Computed values

crystal & functional & result \\
\hline
Immm V$_3$B$_4$(001)/R-3m NiCl$_2$(0001) & r2SCAN+rVV10 & minimum interfacial distance 2.37 Å \\
Pnma PtSi(101)/Pnma BiF$_3$(101) & r2SCAN+rVV10 & minimum interfacial distance 1.66 Å; dipole potential step across the interface -0.48 eV \\
P6/mmm ThIr$_5$(10-10)/Pmc2$_1$ InGaN$_2$(010) [wurtzite (10-10)] & r2SCAN+rVV10 & minimum interfacial distance 2.29 Å; dipole potential step across the interface -1.01 eV \\
P4/nmm HfSiS(001)/F-43m BeS(100) & r2SCAN+rVV10 & minimum interfacial distance 2.27 Å; dipole potential step across the interface -0.41 eV \\
Im-3 IrSb3(110) on Fm-3m Mg2Si(110) & r2SCAN+rVV10 & minimum interfacial distance 2.36 Å \\
P4$_2$/mnm IrO$_2$(100)/Fm-3m CeO$_2$(110) & r2SCAN+rVV10 & minimum interfacial distance 1.90 Å; dipole potential step across the interface 2.43 eV \\
C2/c Ta6S(001) on Pnma Ca2SiO4(100) & r2SCAN+rVV10 & minimum interfacial distance 2.08 Å; dipole potential step across the interface 2.96 eV \\
Pa-3 PdAs$_2$(110)/Fm-3m CaO(100) & r2SCAN+rVV10 & minimum interfacial distance 1.90 Å; dipole potential step across the interface 2.14 eV \\
P6$_3$/mmc Ti$_3$Al(0001)/Cmcm Ta$_3$N$_5$(110) & r2SCAN+rVV10 & minimum interfacial distance 1.92 Å; dipole potential step across the interface 0.09 eV \\
Pm-3n Mo$_3$Si(100)/P4$_1$2$_1$2 SiO$_2$(001) & r2SCAN+rVV10 & minimum interfacial distance 2.14 Å; dipole potential step across the interface -2.29 eV \\
Pnma PtSi(011) on P63/mmc BN(0001) & r2SCAN+rVV10 & minimum interfacial distance 3.27 Å; dipole potential step across the interface 0.61 eV \\
Fm-3m Rh(100)/I23 Bi$_{12}$GeO$_{20}$(100) & r2SCAN+rVV10 & minimum interfacial distance 1.97 Å; dipole potential step across the interface 1.29 eV \\
Pm-3m LaPd$_3$(100)/P2$_1$2$_1$2$_1$ Rb$_2$S$_5$(001) & r2SCAN+rVV10 & minimum interfacial distance 2.29 Å; dipole potential step across the interface -0.49 eV \\
Fm-3m Rh(110) on P-3m1 Cs2PtC2(10-10) & r2SCAN+rVV10 & minimum interfacial distance 3.11 Å; dipole potential step across the interface 2.87 eV \\
P-6m2 NbN(10-11) on P4/nmm SnO(001) & r2SCAN+rVV10 & minimum interfacial distance 2.82 Å; dipole potential step across the interface -0.45 eV \\
P4$_2$/mnm IrO$_2$(101)/Fm-3m Li$_2$O(111) & r2SCAN+rVV10 & minimum interfacial distance 1.81 Å; dipole potential step across the interface 2.72 eV \\